Formula	Theory	Remark	300 °C reverse rate constant per site at unit coverages, log10(k/s⁻¹)
elementary step CCC* + * → C2* + C* on Ni(111)	harmonic transition-state theory on optB88-vdW//rev-vdW-DF2	the same calculation in rev-vdW-DF2 missed its lab check on barriers; the surface itself rearranges; a lower minimum than the products' lies just after the saddle	3.0